DFT results

formula  case  method  remark  shortest distance from the molecule's Mo to an inhibitor's C [Å]  elevation of the precursor's Mo above the highest non-hydrogen atom of the undisturbed layer [Å]  Bader charge of the adsorbate [e]
bare W(110)  MoOCl4 adsorbed on a full inhibitor layer of acetic acid (bound by AcOH → C2H3O2* + ½ H2; 7.4 per nm²), less one molecule per cell,, 1.48 nm² cell  r2SCAN+rVV10  the adsorbed precursor is ionized, so this holds only at about one per cell  3.44  3.3  -0.90